r2SCAN gives an In atom (bonded to 6 O; 3.61 Å from the defect) at an O vacancy (charge +2; the missing O was bonded to 3 Ga; nearest metals Ga at 1.6 Å, Ga at 2.3 Å, Ga at 3.0 Å, Ga at 3.2 Å and Ga at 3.3 Å) in In-Ga-Zn oxide (amorphous, 1:4:1 metal atomic ratio) (remark: such values missed their lab check, which had only other elements; a learned potential made the glass; includes a lasting rearrangement of the glass; the sign means little, as η is near 1) a ¹¹⁵In quadrupolar coupling constant C_Q of 114 MHz and a quadrupolar asymmetry parameter η_Q of 0.99.
LAK on r2SCAN geometries gives an In atom (bonded to 5 O at 2.07 to 2.24 Å) in In-Ga-Zn oxide (amorphous, 2:1:3 metal atomic ratio) (quenched structure 4, no defects) (remark: such values missed their lab check, which had only other elements; a learned potential made the glass) a ¹¹⁵In quadrupolar coupling constant C_Q of 241 MHz.
LAK on r2SCAN geometries gives an In atom (bonded to 5 O and 1 H; to 6 O without the defect; 1.98 Å from the defect) at interstitial H (charge -1; as H on metal; nearest metals Ga at 1.6 Å, In at 2.0 Å, In at 3.1 Å, In at 3.3 Å and In at 3.4 Å) in In-Ga-Zn oxide (amorphous, 4:1:1 metal atomic ratio) (remark: such values missed their lab check, which had only other elements; a learned potential made the glass; usually not the lowest form at this charge; includes a lasting rearrangement of the glass) a ¹¹⁵In quadrupolar coupling constant C_Q of 203 MHz.
LAK on r2SCAN geometries gives an In atom (bonded to 6 O; 2.59 Å from the defect) at interstitial H (charge +1; as a hydroxyl; nearest metals In at 2.6 Å, In at 2.6 Å, Ga at 2.6 Å, Ga at 2.7 Å and In at 3.0 Å) in In-Ga-Zn oxide (amorphous, 3:2:1 metal atomic ratio) (remark: such values missed their lab check, which had only other elements; a learned potential made the glass; the sign means little, as η is near 1) a ¹¹⁵In quadrupolar coupling constant C_Q of -102 MHz.
LAK on r2SCAN geometries gives an In atom (bonded to 6 O; 2.90 Å from the defect) at an O vacancy with one H 4.3 Å away (charge -1; as H on metal; the missing O was bonded to 2 In and 1 Ga; the metals nearest to the vacant site are In at 1.8 Å, In at 2.0 Å, In at 2.2 Å, In at 2.3 Å and In at 3.8 Å) in In-Ga-O in the amorphous phase (In:Ga at. ratio 2:1) (remark: such values missed their lab check, which had only other elements; a learned potential made the glass; it may ionize in a larger cell; metals trap two of the electrons, and in HSE06 such forms are almost never as stable as charge +1) a ¹¹⁵In quadrupolar coupling constant C_Q of -279 MHz.
r2SCAN predicts that an In atom (with a share of the trapped electrons; neighbours O at 2.10, 2.15, 2.18 and 2.58 Å; nearest metal Zn at 2.65 Å; 4.13 Å from the defect) at interstitial H (charge -1; as a hydroxyl; nearest metals Zn at 2.5 Å, Zn at 2.6 Å, Ga at 2.6 Å, Zn at 2.7 Å and Zn at 3.0 Å) in In-Ga-Zn oxide (amorphous, 5:1:6 metal atomic ratio) (remark: such values missed their lab check, which had only other elements; a learned potential made the glass; it may ionize in a larger cell; metals trap two of the electrons, and in HSE06 such forms are almost never as stable as charge +1; includes a lasting rearrangement of the glass) has a ¹¹⁵In quadrupolar coupling constant C_Q of -272 MHz and a quadrupolar asymmetry parameter η_Q of 0.65.
r2SCAN gives an In atom (with a share of the trapped electrons; neighbours O at 2.08, 2.15, 2.32, 2.33 and 2.47 Å; nearest metal In at 3.04 Å; 1.84 Å from the defect) at an O vacancy with one H 2.3 Å away (charge -1; as H on metal; the missing O was bonded to 2 In and 1 Zn; the metals nearest to the vacant site are In at 1.6 Å, In at 1.8 Å, Zn at 2.3 Å, Zn at 2.8 Å and Zn at 3.3 Å) in amorphous In-Ga-Zn oxide (In:Ga:Zn = 2:1:2) (remark: such values missed their lab check, which had only other elements; a learned potential made the glass; metals trap two of the electrons, and in HSE06 such forms are almost never as stable as charge +1) a ¹¹⁵In quadrupolar coupling constant C_Q of -282 MHz and a quadrupolar asymmetry parameter η_Q of 0.49.
LAK on r2SCAN geometries predicts that an In atom (bonded to 5 O at 2.10 to 2.22 Å) in amorphous In2O3 (defect-free, quenched sample 7) (remark: such values missed their lab check, which had only other elements; a learned potential made the glass) has a ¹¹⁵In quadrupolar coupling constant C_Q of -152 MHz.